Computed values

Task: estimate the DFT (r2SCAN) result for a Zn atom (bonded to 4 O; to 3 O without the defect; 3.43 Å from the defect) at an O vacancy holding one H (charge -1; as H on metal; the missing O was bonded to 2 In and 1 Ga; nearest metals Zn at 1.7 Å, In at 2.0 Å, In at 2.5 Å, Zn at 3.0 Å and Ga at 3.5 Å) in amorphous InGaZnO4 quenched at 270 K/ps (remark: such values missed their lab check; a learned potential made the glass; it may ionize in a larger cell; metals trap two of the electrons, and in HSE06 such forms are almost never as stable as charge +1).
Answer: quadrupole coupling C_Q of ⁶⁷Zn -24.1 MHz and field-gradient asymmetry η 0.75